With rev-vdW-DF2, we obtain for HCOOH on Mo(110) precovered with 0.5 ML O in threefold hollow sites, (2×1) cell (molecular adsorption, coverage 0.89 nm⁻²) (remark: at best metastable, as a reacted form is lower in r2SCAN+rVV10) a shortest O-Mo bond length between adsorbate and surface of 2.20 angstrom.